Calculated properties

Calculations on the In3GaPAs3 (11-20) surface (space group P3m1, trigonal) (thickness t = 4.2 Å) with HISS (remark: doubtful: it includes the strain energy of another functional's geometry) yield a surface energy σ of 0.5 J/m2.

With HSE06 hybrid DFT, we obtain for the (100) surface of ScTe4 (space group P4/mcc) (12.6 Å film) (remark: doubtful: it includes the strain energy of another functional's geometry) a surface energy σ of 0.1 J/m2.